Simulation summary

With r²SCAN+U, we obtain for CaLuFeO4 in P4/nmm a crystallographic density Dx of 6.58 g/cm^3 and a formation energy with respect to competing phases of 133 meV atom⁻¹.
Calculations on Ir3La in R-3m, No. 166 with r²SCAN yield a crystallographic density Dx of 16.02 g/cm^3, a formation energy with respect to competing phases of 4 meV atom⁻¹, a cohesion energy of 6.91 eV per atom and an electronic density of states at the Fermi level N(EF) of 0.81 per eV per atom.
Calculations on O12Si3Sr3Tb2 in Ia-3d, No. 230 with HSE06 yield a crystallographic density Dx of 5.32 g/cm^3.
Calculations on Br4S in I-43m, No. 217 with r²SCAN+rVV10 yield a crystallographic density Dx of 3.97 g/cm^3, a formation energy with respect to competing phases of 78 meV atom⁻¹ and a cohesion energy of 1.77 eV per atom.
Calculations on BS in R-3m, No. 166 with PBE yield a crystallographic density Dx of 2.16 g/cm^3 and a cohesion energy of 5.06 eV per atom.
With PBEsol, we obtain for BaO6Pa2 in P4/mmm, No. 123 a crystallographic density Dx of 7.18 g/cm^3.
With r²SCAN, we obtain for F6HgZr in I4122, No. 98 a crystallographic density Dx of 6.72 g/cm^3 and a cohesion energy of 4.53 eV per atom.
Calculations on delta-AuSn with r²SCAN yield a crystallographic density Dx of 11.39 g/cm^3, a cohesion energy of 3.47 eV per atom and an electronic density of states at the Fermi level N(EF) of 0.32 per eV per atom. In experiments on it, the density is 11.6 g/cm³ (NiAs type).
With r²SCAN+U, we obtain for BaMnO2 in Pna21, No. 33 a crystallographic density Dx of 5.13 g/cm^3.
Calculations on CaO4Pd3 in Pm-3n, No. 223 with r²SCAN yield a crystallographic density Dx of 7.35 g/cm^3, a formation energy with respect to competing phases of -104 meV atom⁻¹, a cohesion energy of 4.57 eV per atom and an electronic density of states at the Fermi level N(EF) of 0.13 per eV per atom.
With r²SCAN+rVV10, we obtain for Na2BaSb2 in I4/mmm a crystallographic density Dx of 4.38 g/cm^3, a formation energy with respect to competing phases of 20 meV atom⁻¹, a cohesion energy of 2.82 eV per atom and an electronic density of states at the Fermi level N(EF) of 0.04 per eV per atom.
Calculations on AlLiO4Si in Pna21, No. 33 with r²SCAN yield a crystallographic density Dx of 1.95 g/cm^3, a formation energy with respect to competing phases of 48 meV atom⁻¹ and a cohesion energy of 6.02 eV per atom. Experimentally, AlLiO4Si (eucryptite) has a density of 2.66 g/cm³ (specific gravity, natural mineral).